DFT results

Within Stillinger-Weber (force field), HgCd2S3 [No. 186] is found to have a lowest Γ-point phonon frequency excluding acoustic modes (imaginary reported as negative) of 34.68 1/cm.

skutterudite CoSb3 (at 1 GPa) was studied in DFT (PBEsol), where its lowest Γ-point phonon frequency excluding acoustic modes (imaginary reported as negative) equals 79.07 1/cm, its mean κ_lat (T = 300 K) equals 11.84 W m-1 K-1 and its Tr(κL)/3 at room temperature with zero isotopic mass variance equals 11.98 W m-1 K-1. Experiment gives CoSb3 (skutterudite, Im-3) at ambient pressure a thermal conductivity of 10 W/(m K) (approximate).

SrBaLi2Sb2 [No. 164] was studied in N12, where its lowest Γ-point phonon frequency excluding acoustic modes (imaginary reported as negative) equals 67.74 1/cm.

Within DFT (PBEsol), BaK2O2 [No. 164] is found to have a lowest Γ-point phonon frequency excluding acoustic modes (imaginary reported as negative) of 63.02 1/cm, an average ε∞ of 3.662, a zero-frequency electronic refractive index (directional average) of 1.913 and a birefringence n∥ − n⊥ relative to the optic axis of -0.037.

Within HSE06 hybrid DFT, MnP-type PdSi [Pnma] (-3.6% biaxial strain in the (100) plane, other dimensions held) is found to have a lowest Γ-point phonon frequency excluding acoustic modes (imaginary reported as negative) of 107.8 1/cm.

Hf3Mo [Immm] (on the lattice of Ti3Mo) was studied in HSE06 hybrid DFT, where its lowest Γ-point phonon frequency excluding acoustic modes (imaginary reported as negative) equals -26.55 1/cm.

1T-SnS2 (-1.6% biaxial strain in the (10-10) plane) was studied in CHGNet 0.3.0+D3(BJ) (machine-learned potential), where its lowest Γ-point phonon frequency excluding acoustic modes (imaginary reported as negative) equals 139.5 1/cm.

Within r2SCAN meta-GGA, Si4C3Ge [Pmm2] (at 6 GPa) is found to have a lowest Γ-point phonon frequency excluding acoustic modes (imaginary reported as negative) of 149.9 1/cm.

Within DFT (PBEsol), GaZn2Nb [No. 123] is found to have a lowest Γ-point phonon frequency excluding acoustic modes (imaginary reported as negative) of 149.9 1/cm, a phonon resistivity ρph perpendicular to c at room temperature of 6.655 uOhm cm, a phonon contribution to the c-axis resistivity at room temperature of 7.424 uOhm cm, an electron-phonon mass enhancement parameter λ of 0.140 and a mean free path of electrons at room temperature of 25.29 nm.

Sn2Li2AgCsS4 [No. 8] (on the lattice of CsKLi2Sn2S4) was studied in MACE-MPA-0 (machine-learned potential), where its lowest Γ-point phonon frequency excluding acoustic modes (imaginary reported as negative) equals 21.53 1/cm.

Within DFT (PBEsol), PbCdCu2S2Se2 [No. 5] is found to have a lowest Γ-point phonon frequency excluding acoustic modes (imaginary reported as negative) of 52.21 1/cm.

GeH3Cl [No. 36] (at 1.5 GPa) was studied in rev-vdW-DF2, where its lowest Γ-point phonon frequency excluding acoustic modes (imaginary reported as negative) equals 56.66 1/cm.

Within r2SCAN meta-GGA, Ga2Na6As3P [No. 8] (on the lattice of Na6Al2As3P) is found to have a lowest Γ-point phonon frequency excluding acoustic modes (imaginary reported as negative) of 61.11 1/cm, an average ε∞ of 7.261 and a zero-frequency electronic refractive index (directional average) of 2.695.

AlGd3C [No. 221] was studied in SevenNet-l3i5 (machine-learned potential), where its lowest Γ-point phonon frequency excluding acoustic modes (imaginary reported as negative) equals 70.18 1/cm.

2H-NiBaO3 [No. 194] (-3% uniaxial strain along [0001], other dimensions held) was studied in r2SCAN meta-GGA, where its lowest Γ-point phonon frequency excluding acoustic modes (imaginary reported as negative) equals 64.02 1/cm.

Within r2SCAN meta-GGA, Nb2Ta2AsN3 [No. 25] (+1.6% biaxial strain in the (001) plane, other dimensions held) is found to have a lowest Γ-point phonon frequency excluding acoustic modes (imaginary reported as negative) of 83.09 1/cm.

MgHg2ZnS4 [R3m] was studied in r2SCAN meta-GGA, where its lowest Γ-point phonon frequency excluding acoustic modes (imaginary reported as negative) equals 21.37 1/cm and its lattice thermal conductivity perpendicular to the c axis at room temperature equals 2.725 W m-1 K-1.

Within DFT (PBEsol), Al2RuGa3 [R-3m] is found to have a lowest Γ-point phonon frequency excluding acoustic modes (imaginary reported as negative) of -89.48 1/cm.

MgO [No. 136] was studied in r2SCAN meta-GGA (remark: doubtful: differences from other cells or methods may come from unequal k-meshes, smearings or other settings), where its lowest Γ-point phonon frequency excluding acoustic modes (imaginary reported as negative) equals 127.7 1/cm.

Within PET-OMAD-S (machine-learned potential), Zn4Sb2IBr [No. 82] is found to have a lowest Γ-point phonon frequency excluding acoustic modes (imaginary reported as negative) of 33.97 1/cm.

LiAu3 [No. 123] was studied in BEEF-vdW, where its lowest Γ-point phonon frequency excluding acoustic modes (imaginary reported as negative) equals 45.04 1/cm.

Zn2Cu6N [No. 123] was studied in DFT (PBEsol), where its lowest Γ-point phonon frequency excluding acoustic modes (imaginary reported as negative) equals -59.93 1/cm.

Y2MgSiO6 [No. 87] was studied in SevenNet-0 (machine-learned potential), where its lowest Γ-point phonon frequency excluding acoustic modes (imaginary reported as negative) equals -167.1 1/cm.

SnRhTiLi [No. 216] was studied in DFT-LDA, where its lowest Γ-point phonon frequency excluding acoustic modes (imaginary reported as negative) equals 195.8 1/cm.